GdGaO3 (gadolinium orthogallate) (Pm-3m); DFT (PBEsol); magnetic moment: 1.40 μB per atom
Fe3N2 (R-3c), parallel magnetic moments; hybrid DFT (HSE06); magnetic moment: 2.00 μB per atom